crystal  space group  system  method  remark  highest zone-center phonon frequency [cm-1]  observed
Mg6TiO8  Fm-3m  +0.75% uniaxial strain along [001]  LDA  without LO-TO splitting  667  -
MoPt  Pmma  -  PET-MAD-S 1.6 (machine-learned potential)  without LO-TO splitting  216  -
Ti<sub>4</sub>AsSiN<sub>2</sub>  P-6m2, no. 187  -  PET-OMat-S (machine-learned potential)  without LO-TO splitting  545  -
La<sub>2</sub>FeAlO<sub>6</sub>  I4/m, no. 87  +1.5% biaxial strain parallel to (001)  GGA-PBEsol  not the ground state; without LO-TO splitting  709  -
InGa<sub>2</sub>Zn  P4/mmm, no. 123  in the InGa<sub>2</sub>Sn lattice  r²SCAN  without LO-TO splitting  119  -
zinc-blende AlP  -  shear strain of +4.5% between the [110] and [001] directions  GGA-PBEsol  without LO-TO splitting  438  unstrained AlP (F-43m): zone-centre TO phonon = 13.2 THz
ScAl<sub>2</sub>B<sub>6</sub>  P6/mmm, no. 191  -  GGA-PBEsol  without LO-TO splitting  962  -
SnGeSi  P3m1  -2% biaxial strain in the (0001) plane  GFN1-xTB (tight binding)  without LO-TO splitting  443  -
Ag<sub>3</sub>PS<sub>4</sub>  Pmn2<sub>1</sub>, no. 31  -  CHGNet 0.3.0 (machine-learned potential)  without LO-TO splitting  387  -
Ti<sub>3</sub>Mo<sub>3</sub>RhCu  R3, no. 146  -  GGA-PBEsol  without LO-TO splitting  332  -
ordered W<sub>0.8</sub>Mo<sub>0.2</sub>  Fmmm, no. 69  uniaxially strained by +0.8% along [010]  EAM (force field)  without LO-TO splitting  254  -
Ca<sub>4</sub>BiS<sub>2</sub>I  I4/mmm, no. 139  -  GGA-PBEsol  without LO-TO splitting  234  -
Sn3GeO8  Pmmm  -  rev-vdW-DF2  without LO-TO splitting  761  -
Ga<sub>7</sub>P<sub>5</sub>As<sub>2</sub>  R3m, no. 160  -  GGA-PBEsol  without LO-TO splitting  379  -
Y2AsN  P4/mmm  at 2.5 GPa  r²SCAN  without LO-TO splitting  296  -
Sc<sub>2</sub>B  R-3m, no. 166  in the Y<sub>2</sub>B lattice  r²SCAN  without LO-TO splitting  432  -
TaRu4Al3  P4/mmm  -  PET-OMat-S (machine-learned potential)  without LO-TO splitting  339  -
Ba<sub>2</sub>ZnF<sub>6</sub>  P-3m1, no. 164  +1.5% [0001] uniaxial strain, lateral dimensions fixed  GGA-PBEsol  without LO-TO splitting  439  -
Ti<sub>3</sub>CoIr<sub>2</sub>Al<sub>6</sub>  Cmmm, no. 65  -  r²SCAN  without LO-TO splitting  383  -
Sc<sub>2</sub>InAlN<sub>4</sub>  R3m, no. 160  -  r²SCAN  without LO-TO splitting  697  -
In<sub>2</sub>Ga<sub>4</sub>AsP<sub>3</sub>Sb<sub>2</sub>  C2, no. 5  in the In<sub>2</sub>Al<sub>4</sub>AsP<sub>3</sub>Sb<sub>2</sub> lattice  r²SCAN  without LO-TO splitting  330  -
ScNiCuZn  F-43m, no. 216  -  GGA-PBEsol  without LO-TO splitting  267  -
SrCdBiF  P4/nmm  +1% uniaxial strain along [110]  r²SCAN  without LO-TO splitting  222  -
TaPd2Ni  P4/mmm  -3.6% biaxial strain in the (001) plane  HSE  without LO-TO splitting  266  -